Simulation summary

Within r²SCAN, the (0001) surface of Na₇Bi₂Nb₅O₂₁ [R3̄] is found to have an ionization potential of 5.5 eV.